DFT results

4H-carborundum, Sc-vacancy pair (Sc_Si–v_C), at the h site of C and the k site of Si, spin moment 1 μB in charge state 0 and 0 μB in charge state -1 | HISS + one-dimensional multiphonon theory with HSE06 coupling (remark: the spin is unsure; such values missed their lab check badly, and real capture can be far faster) | direct multiphonon capture cross-section at 300 K (electron capture at charge 0): 1.1e-17 cm²
a shorted capacitor of polar (Pca21) Hf0.5Zr0.5O2 (111) between Ir(111) electrodes, 6 cation planes thick, ordered alloy, fcc Ir strained to fit the film, abrupt single-domain model, polarization counted from cubic fluorite, with 1/2 O removed for each outermost cation at its top interface, polarized toward the top interface | PBEsol on r2SCAN+rVV10 geometries (remark: not checked against measurements) | out-of-plane electric field in the film (negative if it opposes the polarization): -0.6 MV/cm
breakdown of IrCl(CO)3* into IrCl(CO)2* and CO* on an Ir(111) surface carrying a preadsorbed B layer of 21.3 atoms per nm², 1.03 nm² of surface per periodic cell | rev-vdW-DF2 (remark: this method missed its lab check on clean surfaces' barriers; the surface itself rearranges; an adsorbed state may be short-lived; the barrier may be too high, as the path starts above the reactants' lowest state; the search may have missed a lower arrangement of the layer) | activation barrier from the adsorbed reactant: 1.08 eV
gas-phase TS for protolytic formation of SiH3Cl from SiH2Cl2 and H2 with release of HCl, singlet-state reaction | ωB97X-D3(BJ) | Si-Cl distance (breaking bond): 2.44 Å | Si-Cl Mayer bond order (breaking bond): 0.62 | H-H distance (breaking bond): 0.91 Å | H-H Mayer bond order (breaking bond): 0.46 | Si-H distance (forming bond): 1.68 Å | Si-H Mayer bond order (forming bond): 0.43
amorphous ternary oxide containing indium and gallium in a mole ratio of 3 to 1, O atom (neighbours In at 2.05 Å (which has 5 O), In at 2.09 Å (5 O), In at 2.19 Å (5 O); 2.44 Å from the defect) at interstitial H (charge -1; as H on metal; nearest metals In at 1.8 Å, In at 1.9 Å, In at 2.9 Å, In at 3.2 Å and In at 3.3 Å) | r2SCAN meta-GGA (remark: such values missed their lab check; a learned potential made the glass; usually not the lowest form at this charge) | quadrupole coupling C_Q of ¹⁷O: 4.86 MHz | field-gradient asymmetry η: 0.77
hafnium(IV) silicate (HfSiO4) (I41/amd), Al-Ti pair (Al_Si–Ti_Hf), charge +2, spin 3/2, about C1 symmetry, nucleus: O with 1 Al at 1.79 Å and 1 Ti at 1.97 Å, 2.81 Å from the atom with the most spin | PBEsol on HSE06 geometries | isotropic ¹⁷O hyperfine coupling a: -16.8 MHz | axial ¹⁷O hyperfine coupling b (A∥ = a + 2b): -24.2 MHz | quadrupole coupling eQVzz/h of ¹⁷O: -6.63 MHz | net spin on the atom (in its Voronoi cell): 0.628 electrons
quartz (silicon(IV) oxide) (P3221), Re at the Si position (Re_Si), charge 0, spin 1/2, about C2 symmetry, nucleus: O with 1 Si at 1.62 Å and 1 Re at 1.89 Å, 1.89 Å from the atom with the most spin, mean of 2 alike | HSE06 hybrid DFT | principal ¹⁷O hyperfine value (smallest in size): 7.20 MHz | principal ¹⁷O hyperfine value (middle in size): 12.3 MHz | principal ¹⁷O hyperfine value (largest in size): -25.0 MHz | core-polarization part of the isotropic ¹⁷O hyperfine coupling: 6.45 MHz
monoclinic hafnium(IV) oxide (P21/c), Sr-vacancy pair (Sr_Hf–v_O), charge +1, spin 1/2, on the O site with 3 Hf at a mean 2.08 Å, about C1 symmetry, nucleus: O with 2 Hf at 2.06 to 2.21 Å and 1 Sr at 2.34 Å, with the most spin | HSE06 hybrid DFT (remark: this charge is never the stable one) | isotropic ¹⁷O hyperfine coupling a: -56.0 MHz | axial ¹⁷O hyperfine coupling b (A∥ = a + 2b): -108 MHz | quadrupole coupling eQVzz/h of ¹⁷O: -12.9 MHz | field-gradient asymmetry η: 0.14 | net spin on the atom (in its Voronoi cell): 0.717 electrons | net s spin on the atom (in its PAW sphere): 0.012 electrons
bare Cu(111), Al atom (bonded to 3 H and N, and to 3 Cu of the surface) of intact adsorbed AlH3(NMe3), coverage 1.14 per nm² | r2SCAN on r2SCAN+rVV10 geometries (remark: at best metastable, as a reacted form is lower) | Bader charge of Al (ground state): 2.18 e | Bader charge of Al (with the core hole, counting its charge): 1.62 e | adsorbate's gain of Bader electrons with the core hole (which overstates the charge transfer): 1.09
amorphous InGaZnO4 (cooled at 3 K/ps), In atom (bonded to 4 O and 1 H; to 5 O without the defect; 1.93 Å from the defect) at an O vacancy with one H 2.2 Å away (charge -1; as H on metal; the missing O was bonded to 1 In, 1 Ga and 2 Zn; the metals nearest to the vacant site are Ga at 1.7 Å, Zn at 1.8 Å, Zn at 2.3 Å, In at 2.4 Å and Zn at 2.9 Å) | LAK on r2SCAN geometries (remark: such values missed their lab check, which had only other elements; a learned potential made the glass; metals trap two of the electrons, and in HSE06 such forms are almost never as stable as charge +1) | quadrupole coupling C_Q of ¹¹⁵In: 247 MHz
zinc-blende GaSb (F-43m), O on Sb's site, charge -1, O relaxed off the site, no free-carrier scattering, 1e20 defects/cm³ | r2SCAN + T-matrix and Boltzmann transport (remark: this method missed its lab check on dopants that give free carriers) | lattice thermal conductivity at 300 K (with only the defect's mass change): 26.9 W/(m K)
(0001) face of bare titanium, ordered monolayer of the thiol C18H38S (R-SH → RS* + ½ H2, R = octadecyl) | r2SCAN+rVV10 on rev-vdW-DF2 geometries (remark: this kind of calculation missed its lab check; r2SCAN+rVV10's magnetism here may be an artefact; at one density or more, without spin, though the layer may be magnetic) | packing density with the lowest energy per molecule (out of 3.85, 4.49 and 5.39): 3.85 molecules/nm²
a shorted capacitor of polar (Pca21) Hf0.5Zr0.5O2 (001) between O-ended IrO2(100) electrodes, 8 cation planes thick, ordered alloy, rutile IrO2 strained to fit the film, abrupt single-domain model, polarization counted from cubic fluorite, with 1/2 O removed for each outermost cation at its top interface, polarized away from the top interface | PBEsol on r2SCAN+rVV10 geometries (remark: not checked against measurements; the reference film became distorted at an interface) | shift of the top interface's electron barrier from the stoichiometric interface's: -1.08 eV
amorphous In-Ga-Zn oxide (In:Ga:Zn = 3:2:1), O atom (bonded to 1 In, 1 Ga and 1 Zn; 3.44 Å from the defect) at an O vacancy holding one H (charge -1; as H on metal; the missing O was bonded to 2 In, 1 Ga and 1 Zn; nearest metals Ga at 2.1 Å, In at 2.1 Å, Zn at 2.5 Å, In at 2.5 Å and In at 3.6 Å) | LAK on r2SCAN geometries (remark: such values missed their lab check; a learned potential made the glass; metals trap two of the electrons, and in HSE06 such forms are almost never as stable as charge +1; includes a lasting rearrangement of the glass) | quadrupole coupling C_Q of ¹⁷O: 4.90 MHz
bulk solid phase of AlF3 (R-3c), etch reaction AlF3(s) + CH3COOH(g) → AlF2(CH3COO)(g) + HF(g) | r2SCAN+rVV10 | overall reaction energy per atom removed: 2.93 eV
reaction CH3CH* + O* → CH2CH* + OH* on the Rh(100) surface | optB88-vdW//rev-vdW-DF2 (remark: not checked against measurements) | reaction energy (each species adsorbed separately): -0.33 eV
amorphous ternary oxide containing indium and zinc in a mole ratio of 5 to 1, O atom (bonded to 3 In and 1 Zn; to 2 In and 1 Zn without the defect; 3.17 Å from the defect) at interstitial H (charge -1; as a hydroxyl; nearest metals Zn at 2.4 Å, Zn at 2.4 Å, Zn at 2.5 Å, In at 2.5 Å and In at 3.1 Å) | r2SCAN meta-GGA (remark: such values missed their lab check; a learned potential made the glass; metals trap two of the electrons, and in HSE06 such forms are almost never as stable as charge +1; includes a lasting rearrangement of the glass) | quadrupole coupling C_Q of ¹⁷O: -1.80 MHz | field-gradient asymmetry η: 0.83
unsupported (111) nanosheet comprising 6 cationic layers of m-ZrO2 (P21/c), bare, doped with 1 Al for Zr and 1 interstitial H per 49 Å² cell, dopants in the middle layers | PBEsol on r2SCAN+rVV10 geometries (remark: not checked against measurements) | solution energy (taking up corundum and H2O and giving off monoclinic ZrO2): 1.010 eV per Al | magnitude of the change on doping in the vacuum-level step: 0.16 eV
PH3 adsorbed on Ge(111), with one H on each top Ge atom, coverage 0.80 per nm², intact | ωB97M-V//r2SCAN+rVV10 (remark: not checked against measurements) | adsorption energy (negative if bound): -0.17 eV
antipolar o-ZrO2 (001) film (Pbca, freestanding, 6 cation layers thick), bare surfaces, (hkl) referred to 10.1 × 5.3 × 5.1 Å, 1 Ge-for-Zr substitution per 53 Å² cell, dopants in the outermost cation layer | one-shot HSE06 on r2SCAN+rVV10 orbitals and geometries (remark: not checked against measurements; the k-mesh can miss a band edge) | ionisation energy (face near the dopants): 8.04 eV | ionisation energy (far face): 7.74 eV | electron affinity (face near the dopants): 2.95 eV | electron affinity (far face): 2.66 eV | calculated band gap (counting any surface states): 5.08 eV
hafnium zirconate (HfZrO4) (Pc), Zn at the Hf position (Zn_Hf), polar orthorhombic phase, alternating Hf/Zr (001) layers, charge state -1, S = 1/2, approximately C1 symmetry | PBEsol on HSE06 geometries (remark: this charge is never the stable one) | net spin on all the Hf atoms: -0.01 electrons | net spin on all the O atoms: 1.02 electrons | net spin on all the Zn atoms: 0.01 electrons | net spin on all the Zr atoms: -0.02 electrons
Al-doped wurtzite Zn0.67Mg0.33O with Al on 12.5% of cation sites and charge-compensating vacancies on 6.25% of cation sites, zero external stress, single Zn23Mg16Al6O48 SQS cell, lowest-lying free (unconstrained) switching path found, 48-f.u. cell | GGA-PBEsol (remark: not checked against measurements) | switching barrier: 21.2 meV per formula unit
F on O's site in amorphous In-Ga-Zn oxide (In:Ga:Zn = 5:1:6), at an O site originally bonded to In at 1.99 Å, In at 2.19 Å, In at 2.20 Å, In at 2.24 Å | HSE06 (relaxed in HSE06) (remark: a learned potential made the glass; not checked against measurements; one site in one model) | Fermi level, counted upwards from the conduction band minimum, at which the ion takes two electrons and parts into a neutral O vacancy and a distant ion (charge +1): 0.07 eV
elemental silicon (Si), Au-N pair (Au_Si–N_Si), total magnetic moment 1 μB for q = +1 and 2 μB for q = 0 | HSE06 hybrid DFT (remark: the spin is unsure; such barriers missed their lab check, and real ones can be far lower) | Marcus capture barrier (electron capture at charge +1): 1.50 eV | Marcus capture barrier (hole capture at charge 0): 0.02 eV
Al(C2H5)3(ads) → Al(C2H5)2(ads) + C2H5(ads) on Al3Ta(110) (Al termination, Cl precoverage 7.2 nm⁻²), 1.4 nm² of surface per periodic cell | r2SCAN+rVV10//rev-vdW-DF2 (remark: the same calculation in rev-vdW-DF2 missed its lab check on clean surfaces' barriers; the surface itself rearranges; the layer rearranges into a lower form than its reference; the barrier may be far too high, as the path may not begin at the reactant's lowest pose; counts from the reactant's rearranged layer; the top may be too high, as its layer is in a higher form than the reactant's; may include a further rebuilding of the surface) | activation barrier from the adsorbed reactant: 0.72 eV
SiF4 adsorbate on the silicon-terminated (110) face of Mo3Si already covered by 14.8 additional silicon atoms per square nanometer, 1.35 nm² of surface per periodic cell | RPBE//rev-vdW-DF2 (remark: the same calculation in rev-vdW-DF2 missed its lab check on clean surfaces; the layer has a lower arrangement that the search missed) | adsorption energy (negative if bound): 0.12 eV | change in adsorption energy from the clean surface (positive if weaker): 0.02 eV
isolated slab with 10 metal-atom layers built from bulk ferroelectric Pca21 ZrO2 in the (011) orientation, c as the polar axis, unpassivated | one-shot HSE06 on r2SCAN+rVV10 orbitals and geometries (remark: this method missed its lab check; it may have no barrier to the lower form; only metastable; the k-mesh can miss a band edge) | ionisation energy (from the bulk band edge, polarization's positive face): 6.19 eV | ionisation energy (from the bulk band edge, polarization's negative face): 8.12 eV
Al4Sb3As (P-43m), Be at the Al position (Be_Al), ordered phase of the alloy | DD-RSH-CAM + a hydrogenic model with r2SCAN's band mass (remark: spin-orbit coupling matters here, and is left out; this method missed its lab check) | transition level above valence band (0/-1): 0.06 eV | transition level below conduction band (0/-1): 1.41 eV
reaction Al(N(CH3)2)2Cl* → Al(N(CH3)2)2* + Cl* on Al/Cu-terminated θ-CuAl2(101) | r2SCAN+rVV10//rev-vdW-DF2 (remark: this method puts whole depositions too far uphill) | reaction energy (each species adsorbed separately): 0.44 eV
gas-phase dissociative electron attachment e⁻ + Y(NMe2)2(OH) → Y(NMe2)(OH)⁻ + NMe2 | ωB97M-V//ωB97X-D3(BJ) (remark: not checked against measurements) | thermochemical threshold energy at 0 K: 2.77 eV
zircon (ZrSiO4), Ca at the Zr position (Ca_Zr), μi = μi(pure element) for every species | HSE06 hybrid DFT (remark: a hybrid suits this metal reservoir poorly; not checked against measurements) | formation energy with Fermi level in mid gap: 3.66 eV | most stable charge with Fermi level in mid gap: -2 e | formation energy with Fermi level at valence band top (charge 0): 8.19 eV | formation energy with Fermi level at valence band top (charge -2): 10.12 eV
interstitial O near the interface of SiO2 on the polar faces of 4H-SiC, 0.7 Å into the amorphous SiO2 from interface 1, the Si face, (0001), of 4H-SiC against SiO2, bonded to 1 C + 1 Si at charge +2, bonded to 1 Si at charge -2 | r2SCAN meta-GGA (remark: one site in one model; the same calculation in HSE06 missed its lab check) | effective correlation energy U (charge +1): -0.03 eV | effective correlation energy U (charge 0): 3.03 eV | effective correlation energy U (charge -1): -0.30 eV